We ran MN12-SX on Mg2AgGaS4 (Fmm2) and found that its calculated electronic band gap is 3.25 eV.
When the (11-20) surface plane of trigonal ordered AlP0.75As0.25 (No. 156) (9.7 Å film) is calculated with DFT (LDA), the valence band maximum below the vacuum level is 5.81 eV.
We ran optPBE-vdW on the (10-10) surface of CuAuO2 (P63/mmc) (12.9 Å film) (remark: doubtful) and found that its work function φ is 5.99 eV.
When a neutral Sb antisite on the As site (SbAs) (next to 2 Al and 2 Ga) in monoclinic Ga5AlAs2Sb4 (No. 8) (36-atom cell, from the pure elements) is calculated with DFT-PBEsol, the E_f is 0.42 eV.
When a neutral Zr vacancy in ZrTiSb2 (P21) (32-atom cell) is calculated with r2SCAN+SOC, the near-Fermi-level density of states (DOS, window half-width ≈ 0.4 eV) is 0.590 states/eV per atom.
When the (100) surface plane of tetragonal CsSrBi (No. 129) (11.4 Å film) is calculated with DFT (r2SCAN), the surface energy γ is 0.36 J m-2.
We ran DFT-PBEsol on Sc2As (P4/nmm) and found that its near-Fermi-level density of states (DOS, window half-width ≈ 0.4 eV) is 0.772 states/eV per atom.
When a neutral Si-on-Ni antisite (site 3 of 4) in TaNi9Si2 (P4/mmm) (48-atom cell, from the pure elements) is calculated with DFT-PBEsol, the E_f is 0.54 eV.
When a neutral Ag antisite on the Sn site (AgSn) (site 1 of 2) in tetragonal Pd12AgSn3 (No. 123) (32-atom cell) is calculated with DFT-PBEsol, the near-Fermi-level density of states (DOS, window half-width ≈ 0.4 eV) is 0.822 states/eV per atom.
When Ni3Sn-type Ni3In is calculated with r2SCAN+rVV10, the near-Fermi-level density of states (DOS, window half-width ≈ 0.4 eV) is 0.840 states/eV per atom, the degree of spin polarisation around EF is -42.46 % and the largest atomic spin magnetic moment is 0.302 μB.
We ran SOGGA on a (11-20) film of HgGeS (about 9 Å thick, with Si for the outermost Ge) and found that its CBM depth below vacuum is 4.61 eV.
When P replacing Se (PSe) (next to 4 Hg) in tetragonal ordered Mg0.6Hg0.4Se (No. 119) (1 in 25) is calculated with DFT (r2SCAN) (remark: doubtful), the substitution energy E_sub is 1.50 eV.